Task: estimate the r²SCAN molecular dynamics result for the recoil ejection of O from the surface of fluorinated wurtzite ZnO(0001), with 5.6 bridging F per nm² (8.959 eV primary knock-on atom O, 1.69 Å deeper than the outermost atom, 4 O–Zn bonds to the slab, directed along the normal toward vacuum, 1.08 nm² cell, 0 K, one simulation).
Answer: maximum restoring force on the O atom 4.48 eV/Å, upward shift of the oxygen atom where the force is largest 1.95 Å, θ$_{exit}$ (from the surface normal, as the O comes clear) 38 deg, in-plane E$_k$ of the O recoil as it escapes the surface 0.31 eV, slab KE as O clears the surface 0.82 eV and largest displacement of any substrate atom when the oxygen atom breaks free of the surface 0.55 Å